Simulation summary

compound  system  method  remark  result
bare cubic TaN(100), distorted  surface Ta atom (bonded to 5 N, and to N of the adsorbate; 0.6 Å below the adsorbate-free surface's top heavy atom) beside intact adsorbed pyrrole, coverage 0.65 per nm²  PBEsol ΔSCF on r²SCAN+rVV10 geometries  its lab check passed, but had no case like this; the thin slab distorts; the surface is metastable, as it has a lower form; the slab is probably too thin, so it may be 0.4 eV off; its calibration, in a metal, may not carry over  binding energy of the Ta 4f7/2 photoemission line (zero at the Fermi level, calibrated using one measured line) 23.69 eV
bare Ta(110) surface  surface Ta atom (bonded to 10 Ta, and to 2 Cl of the adsorbate; 0.1 Å above the adsorbate-free surface's top heavy atom) beside the adsorbed product of the step WCl5 → WCl4* + Cl*, coverage 0.81 per nm²  r²SCAN ΔSCF on r²SCAN+rVV10 geometries  its lab check passed, but had no case like this; the product may have lower forms  binding energy of the Ta 4f7/2 photoemission line (zero at the Fermi level, calibrated using one measured line) 22.20 eV; Ta 4f7/2 relative binding energy (substrate line set to zero) 0.64 eV; initial-state Ta 4f7/2 chemical shift referenced to the substrate signal 0.73 eV; Ta 4f7/2 XPS shift due to final-state effects, measured from the substrate's own peak -0.09 eV
β-Si3N4(0001) with 6.0 OH and 6.0 NH per nm²  Ta atom (in C16H40N4Ta, which has no bond to the surface; bonded to 4 N) of reacted Ta(NtBu)(NEt2)3 (turned into C16H40N4Ta (with H from the slab, with no bond to the surface)), coverage 0.67 per nm²  r²SCAN ΔSCF on r²SCAN+rVV10 geometries  its lab check passed, but had no case like this; the surface is metastable, as it has a lower form; its calibration, in a metal, may not carry over; other products may be lower; less sure for a transition metal in a compound  binding energy E$_{b}$ of the tantalum 4f7/2 level with respect to the vacuum level of the surface without adsorbates (calibrated to one measured line) 30.17 eV